DFT results

HSE06 gives N on O's site next to Zr on Hf's site in HfO2 (Pca21) (charge 0, spin 1/2, on the O site with 3 Hf at a mean 2.10 Å, about C1 symmetry, nucleus: Hf with 1 N at 2.10 Å and 6 O at 2.11 to 2.24 Å, 2.1 Å from the atom with the most spin) (remark: the electron may be partly the host's own; the isotropic part lacks core polarization) a ¹⁷⁷Hf A-tensor eigenvalue of smallest magnitude of -24.2 MHz, a ¹⁷⁷Hf HFC principal value A$_{ii}$ (second largest in magnitude) of -25.9 MHz and a ¹⁷⁷Hf A-tensor eigenvalue of largest magnitude of -26.7 MHz. RPBE on r2SCAN geometries predicts that zirconium diffusion by exchange with a vacancy in trigonal Nb$_{2}$N (#162) (on Nb's site, paired with a vacancy of Nb) (remark: the same calculation in r2SCAN missed its lab check) has an activation energy of diffusion at a fixed vacancy concentration of 2.97 eV.